{"formula": "gas-phase reaction GeCl3(NHtBu) → GeCl3 + NHtBu", "xc": "ωB97M(2)//PBE0-D3(BJ)", "remark": "not checked against measurements", "bond strength as the dissociation enthalpy at T = 298 K [kJ mol⁻¹]": 342.6}